First-principles data

MoMnNaF<sub>6</sub> (#163) by r²SCAN+U -> V<sub>zz</sub>(F) 6.41 ×10²¹ V/m², asymmetry parameter of the electric field gradient at F 0.99
CoNaH<sub>2</sub>BP<sub>2</sub>O<sub>9</sub> (#14) by r²SCAN+U -> V<sub>zz</sub>(Na) 0.87 ×10²¹ V/m², asymmetry parameter of the electric field gradient at Na 0.49, absolute value of the nuclear quadrupole coupling constant of sodium 2.18 MHz, highest Na NQR frequency 1.13 MHz, V<sub>zz</sub>(Co) 8.90 ×10²¹ V/m², asymmetry parameter of the electric field gradient at Co 0.69
Ga<sub>2</sub>Au<sub>5</sub>Sb<sub>2</sub> (#2) by r²SCAN -> V<sub>zz</sub>(Ga) -4.78 ×10²¹ V/m², asymmetry parameter of the electric field gradient at Ga 1, absolute value of the nuclear quadrupole coupling constant of gallium 19.8 MHz, highest Ga NQR frequency 11.4 MHz, V<sub>zz</sub>(Sb) -8.53 ×10²¹ V/m², asymmetry parameter of the electric field gradient at Sb 0.58
Y<sub>3</sub>K<sub>9</sub>Si<sub>12</sub>O<sub>32</sub>F<sub>2</sub> (#2) by r²SCAN -> V<sub>zz</sub>(F) 0.57 ×10²¹ V/m², asymmetry parameter of the electric field gradient at F 0.84
TcPbO<sub>4</sub>Cl (#31) by r²SCAN -> V<sub>zz</sub>(Pb) -8.77 ×10²¹ V/m², asymmetry parameter of the electric field gradient at Pb 0.87, V<sub>zz</sub>(Tc) 5.41 ×10²¹ V/m², asymmetry parameter of the electric field gradient at Tc 0.37, absolute value of the nuclear quadrupole coupling constant of technetium 16.9 MHz, highest Tc NQR frequency 2.78 MHz
K3CuTe2 (R-3c) by r²SCAN+rVV10 -> V<sub>zz</sub>(K) 1.37 ×10²¹ V/m², asymmetry parameter of the electric field gradient at K 0.27, absolute value of the nuclear quadrupole coupling constant of potassium 2.00 MHz, highest K NQR frequency 1.01 MHz, V<sub>zz</sub>(Cu) -8.74 ×10²¹ V/m², asymmetry parameter of the electric field gradient at Cu 0.00
LaPbKBr<sub>6</sub> (#163) by r²SCAN+rVV10 -> V<sub>zz</sub>(K) 0.38 ×10²¹ V/m², asymmetry parameter of the electric field gradient at K 0.00, absolute value of the nuclear quadrupole coupling constant of potassium 0.559 MHz, highest K NQR frequency 0.279 MHz, V<sub>zz</sub>(Pb) 2.23 ×10²¹ V/m², asymmetry parameter of the electric field gradient at Pb 0.00
PdCo<sub>4</sub>Ta (#216) by r²SCAN -> V<sub>zz</sub>(Ta) 0.00 ×10²¹ V/m², V<sub>zz</sub>(Co) -4.49 ×10²¹ V/m², asymmetry parameter of the electric field gradient at Co 0.00, absolute value of the nuclear quadrupole coupling constant of cobalt 45.6 MHz, highest Co NQR frequency 9.78 MHz, V<sub>zz</sub>(Pd) 0.00 ×10²¹ V/m²
titanium(II) selenide (#187) by r²SCAN -> V<sub>zz</sub>(Ti) 0.56 ×10²¹ V/m², asymmetry parameter of the electric field gradient at Ti 0.00, absolute value of the nuclear quadrupole coupling constant of titanium 3.34 MHz, highest Ti NQR frequency 0.717 MHz, V<sub>zz</sub>(Se) 1.53 ×10²¹ V/m², asymmetry parameter of the electric field gradient at Se 0.00
Sr2RhIrSi2 (P-4m2) by r²SCAN+rVV10 -> V<sub>zz</sub>(Si) -0.70 ×10²¹ V/m², asymmetry parameter of the electric field gradient at Si 0.56
Er3InN (Pm-3m) by r²SCAN -> V<sub>zz</sub>(In) 0.00 ×10²¹ V/m², V<sub>zz</sub>(N) 0.00 ×10²¹ V/m²
AgCs<sub>6</sub>Br<sub>5</sub> (#12) by r²SCAN+rVV10 -> V<sub>zz</sub>(Ag) -0.05 ×10²¹ V/m², asymmetry parameter of the electric field gradient at Ag 0.13
Al<sub>10</sub>Ru<sub>2</sub>Ce (#63) by r²SCAN -> V<sub>zz</sub>(Ru) 2.36 ×10²¹ V/m², asymmetry parameter of the electric field gradient at Ru 0.54, absolute value of the nuclear quadrupole coupling constant of ruthenium 26.2 MHz, highest Ru NQR frequency 7.49 MHz
RbSnP2S7 (C2) by r²SCAN+rVV10 -> V<sub>zz</sub>(P) 3.41 ×10²¹ V/m², asymmetry parameter of the electric field gradient at P 0.31
Sc2CuZn2 (C2/m) by r²SCAN -> V<sub>zz</sub>(Cu) 3.10 ×10²¹ V/m², asymmetry parameter of the electric field gradient at Cu 0.90, absolute value of the nuclear quadrupole coupling constant of copper 16.5 MHz, highest Cu NQR frequency 9.31 MHz
FrMnHP3O10 (C2) by r²SCAN+U -> V<sub>zz</sub>(Fr) 16.4 ×10²¹ V/m², asymmetry parameter of the electric field gradient at Fr 0.33, V<sub>zz</sub>(Mn) -5.46 ×10²¹ V/m², asymmetry parameter of the electric field gradient at Mn 0.12, absolute value of the nuclear quadrupole coupling constant of manganese 43.6 MHz, highest Mn NQR frequency 13.0 MHz